Calculated properties

Formula & System & Method & Remark & Result \\
\hline
bare W(110) & Cl atom (in Cl3Hf; bonded to Hf, and to W of the surface; one of 2 alike) of the adsorbed product of the step HfCl4 → HfCl3* + Cl*, coverage 0.88 per nm² & RPBE ΔSCF on r2SCAN+rVV10 geometries & its lab check passed, but had no case like this; the product may have lower forms & Cl 2p3/2 XPS peak position on a Fermi-referenced binding-energy scale calibrated with one measured line 199.19 eV \\
amorphous InGaZnO4 with 6.9 OH groups/nm² & Cl atom (bonded to Zn of the surface; accepting an H bond from O) of reacted GaCl3 (split into Cl2Ga (on O) and Cl (on Zn)), surface coverage 0.86 nm⁻² & r2SCAN ΔSCF on r2SCAN+rVV10 geometries & its lab check passed, but had no case like this; one small patch, and a learned potential made the glass; the surface is metastable, as it has a lower form; other products may be lower & Cl 2p3/2 binding energy (referenced to the vacuum level of the adsorbate-free surface, calibrated to one measured line) 203.12 eV \\
clean Ru(0001) & Cl atom (bonded to 3 Ru of the surface; one of 2 alike) of the adsorbed product of the step WCl4* → WCl3* + Cl* (earlier: WCl5 dissociates at its bond to Cl), surface coverage 0.99 nm⁻² & RPBE ΔSCF on r2SCAN+rVV10 geometries & its lab check passed, but had no case like this; the product may have lower forms & Cl 2p3/2 XPS peak position on a Fermi-referenced binding-energy scale calibrated with one measured line 198.92 eV \\
Ir(111) surface with a 1/4 ML (2×2) oxygen overlayer in fcc hollow sites & Cl atom (in AlCl2; bonded to Al, and to Ir of the surface) of reacted AlMeCl2 (split into AlCl2 (on Ir and O) and CH3 (on O)), surface coverage 0.98 nm⁻² & r2SCAN ΔSCF on r2SCAN+rVV10 geometries & its lab check passed, but had no case like this; other products may be lower & Cl 2p3/2 XPS peak position on a Fermi-referenced binding-energy scale calibrated with one measured line 198.42 eV \\
amorphous SiO2 with 4.1 OH groups/nm² & Cl atom (bonded to Ta; Cl-Ta 2.26 Å) of intact adsorbed TaCl5, surface coverage 0.69 nm⁻² & PBEsol ΔSCF on r2SCAN+rVV10 geometries & its lab check passed, but had no case like this; one small patch, and a learned potential made the glass; the surface is metastable, as it has a lower form & Cl 2p3/2 binding energy (referenced to the vacuum level of the adsorbate-free surface, calibrated to one measured line) 205.01 eV \\
β-Si3N4(0001) (6.0 NH2/nm², 6.0 NH/nm²) & Cl atom (bonded to Al; accepting an H bond from N; one of 2 alike) of intact adsorbed AlMeCl2, surface coverage 0.67 nm⁻² & r2SCAN ΔSCF on r2SCAN+rVV10 geometries & its lab check passed, but had no case like this & Cl 2p3/2 binding energy (referenced to the vacuum level of the adsorbate-free surface, calibrated to one measured line) 202.92 eV \\
bare monoclinic HfO2(-111) & Cl atom (bonded to Si; Cl-Si 2.11 Å) of intact adsorbed SiCl4, coverage 0.76 per nm² & HSE06 ΔSCF on r2SCAN+rVV10 geometries & its lab check passed, but had no case like this; at best metastable, as a reacted form is lower & Cl 2p3/2 binding energy (referenced to the vacuum level of the adsorbate-free surface, calibrated to one measured line) 204.26 eV \\
bare (100)-oriented silicon surface with asymmetric dimers in a primitive (2×2) pattern & Cl atom (bonded to Si of the surface) of reacted SiMeCl3 (split into CH3Cl2Si (on Si) and Cl (on Si)), surface coverage 0.85 nm⁻² & r2SCAN ΔSCF on r2SCAN+rVV10 geometries & its lab check passed, but had no case like this; other products may be lower & Cl 2p3/2 binding energy (referenced to the vacuum level of the adsorbate-free surface, calibrated to one measured line) 204.09 eV \\
clean Cu(111) & Cl atom (bonded to Hf, and to Cu of the surface; one of 3 alike) of intact adsorbed HfCl4, surface coverage 1.14 nm⁻² & r2SCAN ΔSCF on r2SCAN+rVV10 geometries & its lab check passed, but had no case like this & Cl 2p3/2 XPS peak position on a Fermi-referenced binding-energy scale calibrated with one measured line 198.51 eV \\
amorphous Al2O3 with 7.2 OH groups/nm² & Cl atom (bonded to Si; accepting an H bond from O; one of 2 alike) of intact adsorbed Si(nPr)Cl3, surface coverage 0.90 nm⁻² & r2SCAN ΔSCF on r2SCAN+rVV10 geometries & its lab check passed, but had no case like this; one small patch, and a learned potential made the glass; the surface is metastable, as it has a lower form; at best metastable, as a reacted form is lower; a bond of the surface opens & Cl 2p3/2 binding energy (referenced to the vacuum level of the adsorbate-free surface, calibrated to one measured line) 203.54 eV \\
bare NiAl(110) surface & Cl atom (bonded to Ga) of intact adsorbed GaCl3, surface coverage 1.08 nm⁻² & RPBE ΔSCF on r2SCAN+rVV10 geometries & its lab check passed, but had no case like this; at best metastable, as a reacted form is lower & Cl 2p3/2 XPS peak position on a Fermi-referenced binding-energy scale calibrated with one measured line 198.30 eV \\
bare RuAl(110) surface & Cl atom (in Cl2Sn; bonded to Sn) of reacted SnCl4 (split into Cl2Sn (on Ru) and 2 × Cl (on Al and Ru)), surface coverage 1.00 nm⁻² & RPBE ΔSCF on r2SCAN+rVV10 geometries & its lab check passed, but had no case like this; other products may be lower; a charge-transfer final state, so the main line may lie higher & Cl 2p3/2 XPS peak position on a Fermi-referenced binding-energy scale calibrated with one measured line 198.05 eV \\
TiN(111), with a full layer of O in the places of the next N, and H on one O in three & Cl atom (bonded to B; accepting an H bond from O; one of 3 alike) of intact adsorbed BCl3, coverage 1.08 per nm² & r2SCAN ΔSCF on r2SCAN+rVV10 geometries & its lab check passed, but had no case like this; an idealized termination & Cl 2p3/2 XPS peak position on a Fermi-referenced binding-energy scale calibrated with one measured line 199.32 eV \\
bare Rh(111) & Cl atom (bonded to 3 Rh of the surface) of reacted WCl6 (split into Cl5W (on Rh) and Cl (on Rh)), coverage 1.01 per nm² & r2SCAN ΔSCF on r2SCAN+rVV10 geometries & its lab check passed, but had no case like this; other products may be lower & Cl 2p3/2 XPS peak position on a Fermi-referenced binding-energy scale calibrated with one measured line 198.54 eV \\
bare NiSi(010), in the setting Pnma, whose b is the shortest axis & Cl atom (bonded to Hf) of intact adsorbed HfCl4, coverage 0.89 per nm² & r2SCAN ΔSCF on r2SCAN+rVV10 geometries & its lab check passed, but had no case like this; the thin slab distorts; the surface is metastable, as it has a lower form & Cl 2p3/2 XPS peak position on a Fermi-referenced binding-energy scale calibrated with one measured line 198.79 eV \\
bare AlN(10-10) surface & Cl atom (in AlCl2; bonded to Al, and to Al of the surface) of reacted AlCl3 (split into AlCl2 (on Al and N) and Cl (on Al)), surface coverage 1.08 nm⁻² & r2SCAN ΔSCF on r2SCAN+rVV10 geometries & its lab check passed, but had no case like this; other products may be lower & Cl 2p3/2 binding energy (referenced to the vacuum level of the adsorbate-free surface, calibrated to one measured line) 205.17 eV \\